DFT results

Cu2GaAlSe2S2 (space group C2), F on S's site / r2SCAN with HSE06 band edges / E(+/−) - E_VBM: 1.26 eV / E_CBM - E(+/−): 0.91 eV
orthorhombic Bi2Se3 (space group Pnma), Se vacancy, site 4c at 0.22 0.25 0.3 / DD-RSH-CAM (remark: further charges may be stable) / E(2+/0) - E_VBM: 1.25 eV / E_CBM - E(2+/0): 0.22 eV
magnesium mercury sulfide (MgHg2S3) (space group Cmc2_1), native S interstitial / r2SCAN+rVV10 with HSE06 band edges (remark: further charges may be stable) / E(4+/3+) - E_VBM: 0.05 eV / E_CBM - E(4+/3+): 1.70 eV / E(3+/2+) - E_VBM: 0.10 eV / E_CBM - E(3+/2+): 1.66 eV / E(2+/0) - E_VBM: 0.67 eV / E_CBM - E(2+/0): 1.08 eV
Mg4ZnO5 (space group C2/m), Mg vacancy, site 4i at 0.2 0 0.8 / r2SCAN with HSE06 band edges / E(−/2−) - E_VBM: 1.65 eV / E_CBM - E(−/2−): 3.75 eV
bridgmanite (MgO3Si), O-site F, 4c position, (x, y, z) = (0.47, 0.25, 0.6) / HSE06 / E(+/−) - E_VBM: 6.95 eV / E_CBM - E(+/−): 0.99 eV
cuprite (Cu2O), Cu-site Mg / r2SCAN / E(+/0) - E_VBM: 0.60 eV
wurtzite GaN (space group P63mc), O on N's site next to interstitial N / HSE06 (remark: the host may rearrange around O_N–N_i(+1)) / E(+/0) - E_VBM: 1.39 eV / E_CBM - E(+/0): 1.80 eV
2H-S2W, interstitial Ru atom / r2SCAN+rVV10 with HSE06 band edges / E(−/2−) - E_VBM: 1.28 eV / E_CBM - E(−/2−): 0.30 eV
La4N2Se3 (space group C2/c), La-site vacancy, 8f site at (0.16, 0.42, 0.57) / r2SCAN+rVV10 with HSE06 band edges / E(3+/2+) - E_VBM: 0.94 eV / E_CBM - E(3+/2+): 1.45 eV
As4Be2GeSn (space group I-4), Sn-site Al / r2SCAN with HSE06 band edges / E(0/−) - E_VBM: 0.03 eV / E_CBM - E(0/−): 1.28 eV
GeN4SiZn2 (space group P2_1), Ge-site vacancy / r2SCAN with HSE06 band edges / E(−/2−) - E_VBM: 2.87 eV / E_CBM - E(−/2−): 1.28 eV / E(3−/4−) - E_VBM: 3.67 eV / E_CBM - E(3−/4−): 0.49 eV
GeP4SiZn2 (space group I-4), Zn-site vacancy, 2c position, (x, y, z) = (0, 0.5, 0.25) / HSE06 (remark: further charges may be stable) / E(2+/2−) - E_VBM: 0.46 eV / E_CBM - E(2+/2−): 1.42 eV
lanthanum zinc palladium oxide (La2ZnPdO6) (space group P2_1/c), Pd-on-La antisite / r2SCAN with HSE06 band edges / E(+/0) - E_VBM: 1.33 eV / E_CBM - E(+/0): 1.61 eV / E(0/−) - E_VBM: 1.75 eV / E_CBM - E(0/−): 1.19 eV
baddeleyite (O2Zr), complex of Zr-site Mg and O-site C / HSE06 / E(2−/4−) - E_VBM: 3.72 eV / E_CBM - E(2−/4−): 1.48 eV
Mg2InSbN4 (space group Pmn21), Zn on In's site / r2SCAN with HSE06 band edges / E(0/−) - E_VBM: 0.80 eV / E_CBM - E(0/−): 1.45 eV
CN2O2Sm2 (space group P-3m1), N-site vacancy / HSE06 (remark: further charges may be stable; 4f levels left out) / E(+/0) - E_VBM: 4.20 eV / E_CBM - E(+/0): 0.85 eV / E(0/−) - E_VBM: 4.67 eV / E_CBM - E(0/−): 0.37 eV / E(−/2−) - E_VBM: 4.82 eV / E_CBM - E(−/2−): 0.23 eV